First-principles data

We ran r2SCAN on Ba3Pd4Zn7 (space group C2/m) and found that its ⟨V_Bader⟩(Ba) is 27.8 Å3, its ⟨V_Bader⟩(Pd) is 24.1 Å3 and its ⟨V_Bader⟩(Zn) is 18.3 Å3.

When Mn2AlSi (space group #47) is calculated with r2SCAN, the ε′(633 nm) is 4.3 and the imaginary part of the dielectric function at 633 nm is 21.

When Ni3Au2Sn2 (space group #166) is calculated with r2SCAN, the closest Ni–Sn contact distance is 2.50 Å and the closest Ni–Au contact distance is 2.70 Å.

We ran r2SCAN+U on Ba4Fe3MoO12 (space group #123) and found that its formation energy per atom is -2.4 eV per atom.

When LaYGe2 (space group #38) is calculated with r2SCAN (remark: metallic, and in good metals electrons carry most of the heat), the electronic thermal conductivity from the Wiedemann–Franz law at room temperature is 12 W m-1 K-1, the K/μ is 1.61, the longitudinal wave velocity is 4.70 km s⁻¹, the S-wave velocity VS is 2.74 km s⁻¹, the average sound speed v_avg is 3.04 km s⁻¹, the Debye characteristic temperature is 310 K and the lower limit of lattice thermal conductivity is 0.66 W m-1 K-1.

We ran r2SCAN on Bi3In5O12 (space group #230) and found that its volumetric mass density is 7.97 g/cm^3.

We ran r2SCAN on Sr2MgPt4Sb3 (space group #115) and found that its ⟨V_Bader⟩(Sr) is 19.0 Å3, its ⟨V_Bader⟩(Mg) is 6.6 Å3, its ⟨V_Bader⟩(Pt) is 28.1 Å3 and its ⟨V_Bader⟩(Sb) is 23.3 Å3.

We ran r2SCAN+rVV10 shifted to the HSE06 gap on AlSO2Cl3 (space group #2) and found that its static refractive index n(0) is 1.68, its electronic dielectric constant is 2.82, its index of refraction n for 589 nm light is 1.70, its zero-frequency electronic birefringence Δn(0) is 0.232, its optical birefringence at 589 nm is 0.256 and its Abbe number is 38.

We ran r2SCAN + SOC on Hf2CoIr2CuGa2 (space group #115) and found that its magnetocrystalline anisotropy energy per unit volume is 0.80 MJ/m³ and its magnetic anisotropy energy (MAE) is 0.60 meV per magnetic atom.

When Ag6BrF7 (space group #146) is calculated with r2SCAN, the formation energy per atom is -1.1 eV per atom.

We ran r2SCAN + SOC on Zn(NO3)2 (space group Pa-3) and found that its spin-orbit split-off energy is 0.003 eV, its spin splitting ΔEVB is 0.00 meV, its valence-band spin-splitting coefficient α is 0.00 eV Å, its magnitude of the conduction-band spin splitting is 0.00 meV and its conduction band spin splitting parameter αc is 0.00 eV Å.

We ran r2SCAN on Pa4NpO10 (space group #166) and found that its Np 5f orbital occupancy per atom is 4.1, its centroid of the occupied Np 5f PDOS (EF = 0) is -0.76 eV, its O 2p orbital occupancy per atom is 4.6 and its centroid of the occupied O 2p PDOS (EF = 0) is -5.96 eV.

When ScVZn4 (space group F-43m) is calculated with r2SCAN, the unscreened intraband plasma energy is 4.27 eV, the lowest plasmon frequency is 13.79 eV, the opaque-surface solar absorptance α_sol is 46 %, the daylight transmission at 10 nm thickness is 16 % and the average interband ε₂ between 800 and 2500 nm is 15.

When Ca2HfZrAs4 (space group #10) is calculated with r2SCAN, the average interband ε₂ between 800 and 2500 nm is 9.8.

When CsFePaN3 (space group #11) is calculated with r2SCAN, the convex hull distance ΔE_hull is 36 meV per atom, the energy of cohesion is 5.26 eV per atom, the volumetric mass density is 6.23 g/cm^3 and the formation energy per atom including spin-orbit coupling is -0.924 eV per atom.

We ran r2SCAN on La2ScMg (space group #123) and found that its colour parameter L* is 82, its redness (a*) is 5, its yellowness (b*) is 2 and its metric chroma C*ab is 5.